Computed values

* protactinium niobium oxide PaNb$_3$O$_{10}$ in P6mm: r2SCAN+rVV10 bulk modulus B$_0$ 170 GPa
* Be$_6$C$_{12}$Hf$_2$SiW$_6$ in C2/m: HSE06 hybrid DFT density ρ 11.40 g cm⁻³, E$_{compound}$ − E$_{competing}$ phases 126 meV/atom
* GeScTe$_3$ in P2$_1$/m: r2SCAN+D4 cell volume per atom 29.9 Å^3/atom
* calcite-type AlBO$_3$, temperature: 300, grain: 20, mass of: Al, mass: 58.9: Boltzmann equation in r2SCAN, with Al's mass set to 58.9 off-diagonal share of the phonon thermal conductivity at 300 K from r2SCAN Boltzmann transport with one atomic species assigned a different mass 1.36 %, four-phonon scattering fraction for heat-carrying modes at 300 K from the Boltzmann transport equation with r2SCAN and an altered atomic mass for one element 2.3 %, mean free path above which phonons carry half of the heat at 300 K (Boltzmann transport equation, r²SCAN, altered mass for one element) 54.6 nm, κ$_L$ along a at 300 K (BTE, r2SCAN, one element's mass modified) 27.50 W m⁻¹ K⁻¹, b-direction κ$_{ph}$ at 300 K from the Peierls–Boltzmann equation at the r²SCAN level, with one element assigned a different atomic mass 27.50 W m⁻¹ K⁻¹, c-axis lattice thermal conductivity at 300 K from the Boltzmann transport equation in r2SCAN with the atomic mass of one element altered 26.35 W m⁻¹ K⁻¹
* cadmium arsenide CdAs$_2$ in I4$_1$22, (411) facet: r2SCAN meta-GGA surface energy per unit area 0.55 J/m^2
* strontium lanthanum oxide SrLa$_4$O$_6$ in C2/m: r2SCAN meta-GGA formation enthalpy -3.15 eV atom⁻¹
* titanium molybdenum gallium hydride Ti$_5$MoGa$_2$H$_2$ in P4/mmm: r2SCAN meta-GGA magnetization M 0.09 Bohr magnetons per atom
* Ba2OSe in P4/nmm: r2SCAN+rVV10 magnetization M 0.00 Bohr magnetons per atom
* BrOSc in Pmmn: HSE06 hybrid DFT computed smallest valence-to-conduction band separation at the same k-point 4.89 eV, computed E$_g$^SOC 4.79 eV
* BaPbV2O7 in P21/c: r2SCAN+rVV10 mean refractive index change per unit pressure 21.74 10⁻³ per GPa, stress-optical constant C$_{max}$ 13.44 per TPa, maximum acousto-optic figure of merit M$_2$ for longitudinal waves 24.82 10⁻¹⁵ s³/kg, Brillouin figure (n⁷p²/ρv)_max 488 10⁻⁹ m² s/kg
* magnesium zinc telluride MgZnTe$_2$ in Pna2$_1$: HSE06 hybrid DFT cell volume per atom 31.4 Å^3/atom
* GeSi7C8 in P63mc: r2SCAN with the gap of HSE06, with independent particles film extinction coefficient at 532 nm 0.00, film n at 532 nm 2.62
* calcium palladium oxide Ca$_2$PdO$_4$ in Pbam: r2SCAN meta-GGA bulk modulus B$_0$ 126 GPa
* magnesium bismuth nitride Mg$_2$BiN in P6$_3$/mmc: r2SCAN meta-GGA magnetization M 0.00 Bohr magnetons per atom
* Se$_3$SiY$_4$ in Pm$\bar{3}$m: r2SCAN meta-GGA magnetization M 0.00 Bohr magnetons per atom
* cesium copper sulfide CsCu$_3$S$_3$ in Pm$\bar{3}$n, (211) facet: r2SCAN meta-GGA work function Φ 4.64 eV
* AsBiO$_2$S in P2$_1$/c: r2SCAN meta-GGA optical dielectric constant 6.67
* Cu2WTe4 in I-42m: HSE06 hybrid DFT computed smallest valence-to-conduction band separation at the same k-point 1.38 eV
* MgGe4Se5 in R-3m: HSE06 hybrid DFT computed band-gap energy 0.54 eV
* KBaInH6 in F-43m: HSE06 hybrid DFT magnetization M 0.00 Bohr magnetons per atom
* hafnium oxide Hf$_3$O in R$\bar{3}$c: r2SCAN meta-GGA formation enthalpy -1.49 eV atom⁻¹
* Ge$_3$O$_{16}$Ti$_5$ in P$\bar{4}$m2: r2SCAN+U computed smallest valence-to-conduction band separation at the same k-point 2.94 eV
* EuBe8As2P4 in Immm: r2SCAN+rVV10 formation enthalpy -0.45 eV atom⁻¹
* Ag$_2$SiTe$_4$Zn in I$\bar{4}$2m, gap: HSE06, wavelength: 270, period: 100, width: 30, height: 150: r2SCAN with the gap of HSE06, with independent particles film n at 270 nm 3.04, film extinction coefficient at 270 nm 1.96
* GaGe$_2$Mn$_2$N$_5$ in C222: r2SCAN meta-GGA density ρ 5.64 g cm⁻³, E$_{compound}$ − E$_{competing}$ phases 30 meV/atom, E$_{coh}$ 4.53 eV atom⁻¹
* titanium tin fluoride TiSnF$_6$ in Cc: r2SCAN meta-GGA density ρ 3.95 g cm⁻³, E$_{compound}$ − E$_{competing}$ phases 8 meV/atom, E$_{coh}$ 4.85 eV atom⁻¹
* Cs2RbBiTe3 in P213: HSE06 hybrid DFT computed smallest valence-to-conduction band separation at the same k-point 2.25 eV, computed E$_g$^SOC 1.87 eV
* intermetallic Na$_2$Zn$_9$Al$_8$ in R$\bar{3}$m: r2SCAN meta-GGA computed band-gap energy 0.00 eV
* intermetallic Rh$_2$In$_3$ in P$\bar{3}$m1, no spin: r2SCAN meta-GGA density ρ 9.52 g cm⁻³, E$_{coh}$ 4.06 eV atom⁻¹, density of states at the Fermi level 0.637 per eV per atom
* Be$_2$S$_4$Si in I$\bar{4}$: r2SCAN meta-GGA magnetization M 0.00 Bohr magnetons per atom
* SbSiTe3 in R-3: r2SCAN+D4 bulk modulus B$_0$ 23 GPa
* Ga3AsP2 in P63mc: r2SCAN meta-GGA shear modulus μ 54 GPa, elastic modulus 133 GPa